First-principles data

According to HSE06 hybrid DFT, AuCo2V2(100) surface [No. 127] (10.2 Å film) (remark: doubtful: it includes the strain energy of another functional's geometry) has a specific surface energy of 2.59 J/m2.
According to r²SCAN+SOC, an O substitutional on C (site 1 of 2) in Al2Zr8C3N3 [No. 164] (1 in 9) has a density of states N(E) averaged over approximately E_F ± 0.4 eV of 0.315 states/eV per atom.
At the rSCAN level, a N substitutional on O (4-fold site) in Zn2SiO4 [No. 164] (12.5% N) shows a calculated largest gap near E_F of 2.730 eV and a calculated energy of the lowest unoccupied state relative to the highest occupied state of 0.000 eV. Experiment gives undoped Zn2SiO4 (willemite, R-3) a band gap of 5.4 eV.
At the r2SCAN meta-GGA level, neutral interstitial Sb in Sc10Sb3As3 [No. 189] (32-atom cell) shows a density of states N(E) averaged over approximately E_F ± 0.4 eV of 0.732 states/eV per atom.